DFT-LDA run on Ca8Ir intermetallic (Fm-3m, no. 225) (remark: doubtful: it includes the strain energy of another functional's geometry) finished: formation enthalpy = -0.10 eV atom⁻¹
DFT-LDA run on 1T-PtTe2 (remark: doubtful: it includes the strain energy of another functional's geometry) finished: formation enthalpy = -0.42 eV atom⁻¹ [observed: formation enthalpy = -14 kcal/mol (298 K)]
optB88-vdW run on Hf5Ga4 (P63/mcm) (remark: doubtful: it includes the strain energy of another functional's geometry) finished: formation enthalpy = -0.51 eV atom⁻¹
DFT (PBEsol) run on LaZnGe (P63/mmc) finished: formation enthalpy = -0.71 eV atom⁻¹
PET-OMat-S (machine-learned potential) run on titanium niobium silicide (Ti3NbSi2) (Fmm2, no. 42) finished: formation enthalpy = -0.68 eV atom⁻¹
r2SCAN meta-GGA run on PdAu6Ga intermetallic (I4/mmm, no. 139) finished: formation enthalpy = -0.12 eV atom⁻¹
SOGGA run on Ba2Ca2AsBiS (I4mm, no. 107) finished: formation enthalpy = -1.30 eV atom⁻¹
r2SCAN meta-GGA run on Ti3Rh6SnGe2 (Immm) finished: formation enthalpy = -0.81 eV atom⁻¹
DFT (PBEsol) run on CaLaRu4Ge4 (P4/mmm) finished: formation enthalpy = -0.59 eV atom⁻¹
r2SCAN meta-GGA run on Ag4AlGa3Te8 (C2) finished: formation enthalpy = -0.37 eV atom⁻¹
r2SCAN-L run on Ti5W4Ir intermetallic (P4/mmm, no. 123) finished: formation enthalpy = -0.15 eV atom⁻¹
DFT (PBEsol) run on lithium titanium lead oxide (LiTiPb2O6) (R3, no. 146) finished: formation enthalpy = -1.75 eV atom⁻¹
DFT-LDA run on RbAlAsH (P63mc, no. 186) finished: formation enthalpy = -0.51 eV atom⁻¹
DFT (PBEsol) run on MoRu2Co intermetallic (Pmm2, no. 25) finished: formation enthalpy = 0.00 eV atom⁻¹
LAK run on Pb3GeO (Pm-3m, no. 221) finished: formation enthalpy = -0.21 eV atom⁻¹
r2SCAN meta-GGA run on cadmium gallium hafnium oxide (CdGa2HfO6) (P-6m2, no. 187) finished: formation enthalpy = -1.90 eV atom⁻¹